First-principles data

rhombohedral Al4C3 (R-3m), +0.8% biaxial strain in the (0001) plane | DFT (PBE) | lattice constant a 3.381 Å | lattice constant c 25.06 Å | density 2.891 g/cm³ | mean distance to the nearest neighbour 1.980 Å | shortest distance from C to its first shell of neighbours 1.927 Å | longest distance from C to its first shell of neighbours 2.193 Å; vs measured: unstrained Al4C3 (9R, R-3m): a = 3.33, c = 24.89 Å (X-ray diffraction); unstrained Al4C3 (R-3m): density = 2.99 g/cm³ (theoretical density)
HfSSe₃Sn (P3m1, no. 156), at a pressure of 1.5 GPa | PBE+D3(BJ) | lattice constant a 3.709 Å | lattice constant c 11.68 Å | density 6.759 g/cm³ | mean distance to the nearest neighbour 2.642 Å | shortest distance from Se to its first shell of neighbours 2.659 Å | longest distance from Se to its first shell of neighbours 2.684 Å
Fe₂HfO₆Sr (R3, no. 146) | r2SCAN meta-GGA | lattice constant a 5.380 Å | lattice constant c 14.07 Å | density 6.692 g/cm³ | mean distance to the nearest neighbour 2.012 Å | shortest distance from Sr to its first shell of neighbours 2.427 Å | longest distance from Sr to its first shell of neighbours 2.653 Å
L1₁-ordered CuPt, +1% uniaxial deformation along [0001] | DFT (PBE) | lattice constant a 2.734 Å | lattice constant c 13.09 Å | density 15.21 g/cm³ | mean distance to the nearest neighbour 2.692 Å | shortest distance from Cu to its first shell of neighbours 2.692 Å | longest distance from Cu to its first shell of neighbours 2.734 Å; vs measured: unstrained CuPt (hongshiite, R-3m): density = 15.63 g/cm³; unstrained CuPt (L1_1 (rhombohedral, ordered), R-3m): a = 2.7, c = 12.9 Å
AlBi₂O₆Ti (I4/m, no. 87), at a pressure of 12 GPa | DFT-LDA | lattice constant a 5.232 Å | lattice constant c 7.704 Å | density 9.273 g/cm³ | mean distance to the nearest neighbour 1.981 Å
CoNiRu₂Si₈ (R3m, no. 160) | DFT (PBE) | lattice constant a 3.829 Å | lattice constant c 39.96 Å | density 5.347 g/cm³ | mean distance to the nearest neighbour 2.366 Å
EuF₄Mg (Cmcm, no. 63) | PBE+U | lattice constant a 4.089 Å | lattice constant b 14.93 Å | lattice constant c 5.605 Å
CaLiMg₂ (P4/mmm, no. 123), under biaxial strain of +2.4% in the (001) plane | DFT (PBE) | lattice constant a 3.702 Å | lattice constant c 7.778 Å | density 1.490 g/cm³ | mean distance to the nearest neighbour 3.170 Å | shortest distance from Ca to its first shell of neighbours 3.478 Å | longest distance from Ca to its first shell of neighbours 3.889 Å